Crystal & Space group & Case & Functional & Remark & Result \\
\hline
clean Co(0001) & - & adsorbed product of the step BH3 → BH2* + H*, θ = 1.19 nm⁻² & r2SCAN on r2SCAN+rVV10 geometries & the product may have lower forms & Φ (with adsorbate) 4.97 eV \\
substitutional N on an O site near the amorphous Al₂O₃/amorphous InGaZnO₄ interface & - & a-InGaZnO₄ side, 2.7 Å from interface 2, local coordination 1 Ga + 2 In + 1 Zn & HSE06 hybrid DFT & one site in one model & net spin magnetic moment in charge state +1 0.00 μ_B; shortest bond length of the N atom, to O, charge state +1 1.440 Å; q_IAO(N), charge state +1 -0.52 e \\
amorphous In-Zn-O with In:Zn = 1:3 & - & In atom (neighbours O at 2.07, 2.09, 2.18 and 2.21 Å; nearest metal Zn at 2.99 Å; 2.61 Å from the defect) at an O vacancy holding one H (charge 0; as H on metal; the missing O was bonded to 2 In and 2 Zn; nearest metals In at 2.0 Å, Zn at 2.1 Å, Zn at 2.3 Å, In at 2.6 Å and Zn at 2.7 Å) & r2SCAN meta-GGA & a learned potential made the glass; it may ionize in a larger cell; this form is never the stable one in HSE06 & local s spin magnetization inside the PAW sphere 0.034 electrons; p spin population ρp inside the atom's PAW sphere 0.034 electrons; d-projected spin population within the atomic PAW sphere 0.013 electrons \\
Ti5Si3 & P63/mcm & B migration by the interstitial mechanism, at the highest saddle for diffusion in three dimensions, B next to 2 Si and 4 Ti & r2SCAN meta-GGA & rough, from a coarse k-mesh & Ω_rel 8.7 Å3 \\
amorphous In-Ga oxide (In:Ga = 1:1) & - & O atom (bonded to 1 In and 2 Ga; 1.59 Å from the defect) at interstitial H (charge +1; as a hydroxyl; nearest metals Ga at 2.4 Å, In at 2.6 Å, In at 2.6 Å, In at 2.7 Å and In at 2.9 Å) & r2SCAN meta-GGA & not checked against measurements; a learned potential made the glass; without the cell's charged background, about 0.2 eV higher per unit of positive charge; with the core hole its sign may differ & initial-state O 1s binding energy relative to the average for oxygen in the defect-free film 0.16 eV; initial-state O 1s core-level shift (CLS) from the same atom's binding energy in the pristine structure 0.41 eV \\
gas-phase ion-pair formation e⁻ + P(OEt)3 → P(OEt)2⁺ + OEt⁻ + e⁻ & - & - & CCSD(T)//ωB97X-D3(BJ) & not checked against measurements & minimum energy thermochemically required for the reaction at 0 K 8.58 eV \\
wurtzite ZnS with Cd on 50% of the cation sites & - & stress-free, one quasi-random Zn24Cd24S48 cell & r2SCAN+rVV10 & - & mean net Bader charge of Zn 0.98 e; mean net Bader charge of Cd 0.93 e; mean net Bader charge of S -0.95 e \\
bare m-ZrO₂(1̄11) surface & - & surface Zr atom (bonded to 6 O, and to O of the adsorbate; 1.1 Å below the adsorbate-free surface's top heavy atom) beside reacted SOCl2 (split into ClOS (on O and Zr) and Cl (on Zr)), θ = 0.75 nm⁻² & PBEsol ΔSCF on r2SCAN+rVV10 geometries & its lab check passed, but had no case like this; its calibration, in a metal, may not carry over; other products may be lower; less sure for a transition metal in a compound & Zr 3d5/2 BE (vs. E_vac of the adsorbate-free surface, one-point calibration to experiment) 186.62 eV \\
isolated Mo adatom at the B-type step (triangular microfacet) on Os(0001) & - & - & RPBE & the same calculation in r2SCAN+rVV10 missed its lab check on barriers & diffusion barrier for hops on the terrace above the step 0.637 eV; edge-diffusion activation barrier at the lower step edge (hop mechanism) 0.750 eV; descent saddle-point energy for the hop mechanism, relative to the upper-edge adsorption site 0.678 eV; Ehrlich–Schwoebel barrier for hopping (step-descent saddle energy minus terrace saddle energy) 0.197 eV; energy barrier for an adatom at the upper step edge to descend by exchange with a step-edge atom 1.036 eV; EES (exchange), descent saddle relative to terrace saddle 0.556 eV \\
gaseous CFBr3 & - & name: tribromofluoromethane & binary-encounter-Bethe (BEB) theory on G0W0 levels//ωB97X-D3(BJ) & not checked against measurements & ⟨σ_ion v⟩ for Maxwellian electrons at kT_e = 2 eV 3.7e-16 m³/s; ⟨σ_ion v⟩ for Maxwellian electrons at kT_e = 3 eV 3.3e-15 m³/s; ⟨σ_ion v⟩ for Maxwellian electrons at kT_e = 5 eV 2.2e-14 m³/s; ⟨σ_ion v⟩ for Maxwellian electrons at kT_e = 10 eV 1.1e-13 m³/s \\
an O vacancy with added H near the interface of amorphous Al2O3 on ZnO(11-20) & - & 0.5 Å into the amorphous Al2O3 from interface 1 & HSE06 hybrid DFT & one site in one model & net spin magnetic moment in charge state +1 0.00 μ_B; shortest bond length of the H atom, to Al, charge state +1 1.686 Å; q_IAO(H), charge state +1 -0.30 e \\
unfunctionalized RuAl(110) & - & ordered monolayer of the carboxylic acid C11H5F17O2 (R-COOH → RCOO* + ½ H2, R = 1H,1H,2H,2H-perfluorodecyl), packing density 3.19 molecules/nm², 2 per supercell & optB88-vdW on rev-vdW-DF2 geometries & not checked against measurements; r2SCAN+rVV10's magnetism here may be an artefact & per-molecule reaction energy ΔEr (from the uncoated surface and gaseous reactant, ΔEr < 0 favorable) -2.46 eV \\
amorphous HfO2 with 6.7 F per nm² & - & surface Hf atom (bonded to 4 O and 2 F, and to Cl of the adsorbate; 3.2 Å below the adsorbate-free surface's top heavy atom) beside intact adsorbed HfCl4, coverage 0.84 per nm² & PBEsol ΔSCF on r2SCAN+rVV10 geometries & its lab check passed, but had no case like this; one small patch, and a learned potential made the glass; the surface is metastable, as it has a lower form; its calibration, in a metal, may not carry over; a bond of the surface opens; less sure for a transition metal in a compound & Hf 4f7/2 BE (vs. E_vac of the adsorbate-free surface, one-point calibration to experiment) 22.28 eV \\
hydrogen–nitrogen-vacancy complex in the vicinity of the Si(001)–Si₃N₄ interface & - & distance from interface 1 into the amorphous Si₃N₄: 2.1 Å & TASK & one site in one model; a metastable level in HSE06; the passivant doesn't stay bonded at the defect; the defect moves or rebonds away from this site; the same calculation in HSE06 missed its lab check & trap energy ET − EV for the +2/+1 transition, referenced to the Si valence band 0.49 eV \\
reaction Rh(Me-amd)(CO)2* → Rh(Me-amd)(CO)* + CO* on Rh(111) precovered with 10.2 H per nm² & - & 1.57 nm² cell, Me-amd: N,N'-dimethylacetamidinate & harmonic transition-state theory on r2SCAN+rVV10//rev-vdW-DF2 & the same calculation in rev-vdW-DF2 missed its lab check on clean surfaces' barriers; a ligand is bound by another atom than usual; the slab's lower magnetic state isn't used; may be too fast, as any rise to the separated fragments isn't counted & base-10 logarithm of the forward reaction rate constant in s⁻¹ at 200 °C 10.8; base-10 logarithm of the forward reaction rate constant in s⁻¹ at 300 °C 11.1; base-10 logarithm of the forward reaction rate constant in s⁻¹ at 400 °C 11.4 \\
BN & F-43m & C on B's site next to a vacancy of B, charge +1, spin 3/2, about Cs symmetry, nucleus: N with 3 B at 1.52 to 1.53 Å, 2.81 Å from the atom with the most spin, mean of 2 alike & HSE06 hybrid DFT & - & p contribution to the site's PAW-sphere spin magnetisation 0.469 electrons \\
amorphous HfO2 between W(110) electrodes with 6.2 more O per nm² & - & added N atom (bonded to 3 W at 2.00 to 2.16 Å and 1 Hf at 2.10 Å; 1.3 Å outside the electrode's outer plane) at N on O's site (1.3 Å outside the electrode's outer plane) in a stack & r2SCAN ΔSCF & atoms' shifts narrowly missed their lab check; one small model of the interface; the stack has a lower, rebuilt form; the oxide's binding energies are probably too high & Fermi-level-referenced N 1s binding energy (calibrated with one measured line) 396.81 eV \\
aqueous [Ce(HPO4)(H2PO4)(H2O)4] & - & distorted pentagonal bipyramidal, doublet, ligand bound by 3 phosphoryl O, protonated at phosphoryl O ×3; ligand, in any protonation state: phosphate & B3LYP-D4/C-PCM with no outer waters & - & minimum Ce–O_phosphoryl distance 2.379 Å; longest bond from Ce to a ligand phosphoryl O 2.578 Å; length of the shortest Ce–OH₂ bond 2.553 Å; longest Ce–water bond distance 2.590 Å \\
diffusion of the interstitial C along the Σ5 (310)[001] symmetric tilt grain boundary in fluorite NiSi2 & - & - & DFT (PBEsol) & not checked against measurements & energy barrier to migration along [001] 1.81 eV; energy barrier to migration along [13̄0] 1.84 eV; excess migration barrier over bulk for the easiest direction 1.31 eV; migration barrier in the easiest direction minus the bulk's, plus the segregation energy -0.89 eV \\
the reaction cyclo[C(CH3)(NCH3)N(CH3)Si]* → SiN(C(CH3)(NCH3))(CH3)* on Ni(111) & - & - & harmonic transition-state theory on rev-vdW-DF2 & this method missed its lab check on barriers; the saddle has no imaginary mode on a rigid slab & base-10 logarithm of the reverse reaction rate constant in s⁻¹ at 300 °C 7.4 \\
clean, distorted cubic TaN(100) surface & - & Mo atom (in ClMoO2; bonded to 2 O and Cl, and to N and Ta of the surface) of the adsorbed product of the step MoO2Cl2 → MoO2Cl* + Cl*, θ = 0.65 nm⁻² & r2SCAN ΔSCF on r2SCAN+rVV10 geometries & not checked against measurements; the thin slab distorts; the surface is metastable, as it has a lower form; the program warned about the relaxation's electronic state; the slab is probably too thin, so it may be 0.4 eV off; the product may have lower forms; less sure for a transition metal in a compound & work-function-corrected Mo 3d5/2 BE shift (adsorbate-free surface Φ added) relative to Mo coordinated by 2 O and 2 Cl in gas-phase MoO₂Cl₂ -7.77 eV; Mo 3d5/2 initial-state CLS (vs. Mo bonded to 2 O and 2 Cl in gas-phase MoO₂Cl₂, adsorbate-free surface work function added) -3.72 eV; final-state (screening) part of the Mo 3d5/2 shift (relative to Mo bonded to 2 O and 2 Cl in gaseous MoO2Cl2, after adding the adsorbate-free surface's work function) -4.05 eV \\
vapor-phase SiCl₂ insertion into a bond of RhH(CO)₄ producing Rh(SiHCl₂)(CO)₄ & - & - & transition-state theory with Eckart tunneling on ωB97M-V//ωB97X-D3(BJ) & this method missed its lab check on rates; may be far slower at low pressure & decadic logarithm of the fraction of reactive collisions in the infinite-pressure limit at 100 °C -15.3; decadic logarithm of the fraction of reactive collisions in the infinite-pressure limit at 200 °C -13.2; decadic logarithm of the fraction of reactive collisions in the infinite-pressure limit at 300 °C -11.9; decadic logarithm of the fraction of reactive collisions in the infinite-pressure limit at 400 °C -10.9 \\
hydrogen-passivated Si(100)-2×1 surface with one H bonded to each dimer Si atom & - & reaction Si-H* + La(iPrCp)3 → Si-La(iPrCp)2* + iPrCpH (ligand exchange on a hydrogen-ended surface), cell area 1.18 nm² & transition-state theory on HSE06-D3(BJ)//r2SCAN+rVV10 & not checked against measurements; crowded by its periodic images; the products lie above the transition state & log10(k/s⁻¹) from the adsorbed state at 100 °C -2.6; log10(k/s⁻¹) from the adsorbed state at 200 °C 0.6; log10(k/s⁻¹) from the adsorbed state at 300 °C 2.8; log10(k/s⁻¹) from the adsorbed state at 400 °C 4.3 \\
aluminum antimonide (AlSb) & No. 216 & under (111)[1̄1̄2] shear, all other stress components relaxed & r2SCAN meta-GGA & - & minimum eigenvalue of the acoustic tensor at 28% shear strain 1.4 GPa \\